Crystal & Space group & Functional & Formation energy per atom [eV/atom] \\
\hline
bcc potassium & - & r²SCAN & 0.00 \\
B-type dysprosium disilicate & - & r²SCAN & -3.52 \\
Sc5Mg2Rh2Pd & P4/mbm & r²SCAN & -0.59 \\
tetragonal LaAu2Ge2 & P4/nmm & r²SCAN & -0.65 \\
orthorhombic Rb3AgSi4 & Pmmn & r²SCAN & -0.11 \\
tetragonal Ba3Cu2O6 & I4/mmm & r²SCAN & -1.88 \\
Y5P4Se & C2/m & r²SCAN & -1.97 \\
LiMgAuSn & F-43m & r²SCAN & -0.42 \\